Q: What does rev-vdW-DF2 give for SiCl(ads) → Cl(ads) + Si(ads) on Rh(211) with 23.4 Si atoms per nm² preadsorbed (slab area 1.07 × 10⁻¹⁴ cm² per cell) (remark: this method missed its lab check on clean surfaces' barriers; the surface itself rearranges; the layer rearranges into a lower form than its reference; an adsorbed state may be short-lived; the layer has a lower arrangement that the search missed; the barrier may be far too high, as the path may not begin at the reactant's lowest pose; counts from the reactant's rearranged layer; the top may be too high, as its layer is in a higher form than the reactant's; only an estimate, as no saddle converged)?
A: The activation energy from the adsorbed reactant is 0.58 eV.

Task: estimate the RPBE//rev-vdW-DF2 result for CH$_2$C(C)C(C)CH$_2$O* → CH$_2$C(C)C(C)CHO* + H* on Ru(0001).
Answer: activation energy from the adsorbed reactant 1.03 eV